| Formula | Space group | Case | Method | Result |
|---|---|---|---|---|
| wolframite-type ScTaO4 | P2/c | (001) surface, 5.2 Å film | PBE | mean distance to the nearest neighbour 1.907 Å; distance between the film's outermost nuclei 4.250 Å; shortest distance between two atoms 1.836 Å |
| (11-20) trigonal ZnCuO2 surface | P3m1, no. 156 | film thickness 6.4 Å | PBEsol | mean distance to the nearest neighbour 1.876 Å; distance between the film's outermost nuclei 4.968 Å; shortest distance between two atoms 1.816 Å |
| monoclinic AuLiI4 | P2_1/c, no. 14 | ultrathin sheet, 2-layer stack | PBE+D3(BJ) | mean distance to the nearest neighbour 2.712 Å; height between the outermost atoms 10.06 Å; mean spacing of the layers 6.383 Å |
| (100) monoclinic TiZrGe2Si2 surface | C2, no. 5 | film thickness 8.7 Å | PBEsol | mean distance to the nearest neighbour 2.570 Å; distance between the film's outermost nuclei 6.684 Å; shortest distance between two atoms 2.513 Å |
| MnFe2Ni3 | Pmmm | (110) surface, 4.0 Å film | PBEsol | mean distance to the nearest neighbour 2.369 Å; distance between the film's outermost nuclei 2.455 Å; shortest distance between two atoms 2.351 Å |
| Bi3SbTe6 | Pm | sheet, 2 layers | PBE+D3(BJ) | mean distance to the nearest neighbour 3.059 Å; height between the outermost atoms 17.62 Å; mean spacing of the layers 10.10 Å |
| (11-20) rhombohedral ordered In0.5Ga0.5N surface | R-3m, no. 166 | film thickness 9.4 Å | r2SCAN | mean distance to the nearest neighbour 2.029 Å; distance between the film's outermost nuclei 8.428 Å; shortest distance between two atoms 1.924 Å |
| (001) B1 zirconium(III) nitride surface | - | film thickness 11.4 Å | r2SCAN | mean distance to the nearest neighbour 2.253 Å; distance between the film's outermost nuclei 9.311 Å; shortest distance between two atoms 2.190 Å |
| (100) marcasite-type ruthenium diarsenide surface | - | film thickness 11.0 Å | PBE | mean distance to the nearest neighbour 2.420 Å; distance between the film's outermost nuclei 10.11 Å; shortest distance between two atoms 2.372 Å |
| (10-10) dhcp copper surface | - | film thickness 8.9 Å | PBE | mean distance to the nearest neighbour 2.530 Å; distance between the film's outermost nuclei 7.819 Å; shortest distance between two atoms 2.491 Å |
| 4H-stannic sulfide | - | ultrathin sheet, 2-layer stack | PBE+D3(BJ) | mean distance to the nearest neighbour 2.586 Å; height between the outermost atoms 8.816 Å; mean spacing of the layers 5.848 Å |
| (001) tetragonal MoBaS4 surface | I4_1/a, no. 88 | film thickness 4.1 Å | r2SCAN | mean distance to the nearest neighbour 2.353 Å; distance between the film's outermost nuclei 2.551 Å; shortest distance between two atoms 2.193 Å |